CdSn2O2Br2 [C2/m] was studied in r2SCAN+rVV10, where its formation energy per atom equals -1.32 eV/atom.
Within GGA-PBEsol, TaNi7 [Fm-3m] is found to have a formation energy per atom of -0.13 eV/atom.